Formula, Case, Method, Remark, Result
gas-phase reaction HfI4 + cyclo[CH2SiH2CH2SiH2] → Hf(CH2SiH2CH2SiH2I)I3, second reactant: a molecular model of a carbosilane ring of two Si; surface modeled: a low-k organosilicate, ωB97M-V//ωB97X-D3(BJ), "not checked against measurements; another of the model's groups binds in the highest saddle, which may lie too low", 298 K activation enthalpy for the singlet channel measured from the separated-reactant asymptote 88.9 kJ/mol
CsCl-type RuAl, -, r2SCAN (VASP), not checked against measurements, ρ₀λ figure of merit in the constant-mean-free-path approximation 5.58 ×10⁻¹⁶ Ω m²